Simulation summary

IrCl(CO)₃ + H₂ → IrH₂Cl(CO)₃ (gas phase, oxidative addition) was studied in ωB97X-D3(BJ), where its Hirshfeld atomic charge q(Ir) in the product equals 0.06 e.